First-principles data

When a (0001) slab of trigonal CaZrTeO6 in P-31c, trigonal (top layer a half layer of Ca, then 3 O, from the bulk band edges) is calculated with HSE06, the ionization energy is 7.10 eV.